First-principles data

crystal	symmetry	theory	result
Ca3SrTeS3	Amm2, #38	PBEsol	static permittivity 14.0
Pb5Si3	P-43m, #215	optB86b-vdW	volume 33.5 Å³ per atom